Q: What does MACE-MPA-0 (machine-learned potential) give for Zn₄Bi₃Sb (P6̄m2) (remark: without LO-TO splitting)?
A: The top optical phonon is 167 cm-1.

Task: estimate the GGA-PBE result for WAsO5 (Pnma) (on the lattice of WPO5) (remark: doubtful).
Answer: density of states within about 0.4 eV of the Fermi level 0.301 states/eV per atom

Q: What does LDA give for MgAl (P2/m) (uniaxial strain ∥ [001]: -0.5%)?
A: The energy relative to the unstrained cell is 0.086 meV/atom and the uniaxial stress, positive in tension is -0.207 GPa.

Q: What does r²SCAN give for Mg6Se5Te (P3m1)?
A: The energy of formation is -1.39 eV/atom.

Q: What does CHGNet 0.3.0 (machine-learned potential) give for ordered YTa₀.₅Nb₀.₅O₄ (C222) (under 6 GPa)?
A: The volume is 14.7 Å³/atom.

Task: estimate the PBE+D3(BJ) result for SnSiGe8C2 (Cm) (-1.6% biaxial strain in the (010) plane).
Answer: density of states within about 0.4 eV of the Fermi level 0.098 states/eV per atom

Q: What does HSE give for a 2D slab of FeI₂ (in-plane strain: +0.5%, biaxial) (remark: not the ground state; doubtful: the run may have ended in a false, metastable or unconverged electronic or spin state)?
A: The largest spin moment on one atom is 3.584 μB.

Q: What does GGA-PBEsol give for HfTiO4 (C2/m) (+2.4% biaxial strain in the (001) plane) (remark: doubtful)?
A: The energy relative to the unstrained cell is 12.60 meV/atom.

Task: estimate the BLYP result for Lu₂CoGa₈ (P4/mmm).
Answer: energy of formation -0.33 eV/atom

Q: What does LDA give for SrTiO₃ (P4/mbm) (lattice fixed to that of SrHfO₃)?
A: The mean distance to the nearest neighbour is 2.177 Å and the mean distance from the Ti site to its 6 nearest neighbours is 2.018 Å.

When SiO2 (P3121) is measured, the shear modulus is 45 GPa (quartz), the Young's modulus is 76 GPa (quartz, single crystal, whisker, tensile along whisker axis), the C11 is 86.7 GPa (quartz, single crystal, 293 K), the C12 is 6.9 GPa (α-quartz, single crystal), the C13 is 11.91 GPa (quartz, single crystal, constant electric field) and the C33 is 105.75 GPa (α-quartz, single crystal, 293 K, ultrasonic).
Q: What does PET-OMat-S (machine-learned potential) give for quartz (SiO₂) (P3₁21)?
A: The shear modulus (Hill average) is 42.82 GPa, the Young's modulus (Hill average) is 93.74 GPa, the elastic constant C11 is 88.75 GPa, the elastic constant C12 is 7.16 GPa, the elastic constant C13 is 15.03 GPa and the elastic constant C33 is 95.92 GPa.

Task: estimate the PET-OMat-S (machine-learned potential) result for LiBiS₂ (R3̄m).
Answer: elastic constant C44 18.42 GPa, Poisson's ratio (Hill average) 0.277, longitudinal speed of sound in a polycrystal 3.710 km/s, transverse speed of sound in a polycrystal 2.061 km/s and elastic Debye temperature 245.0 K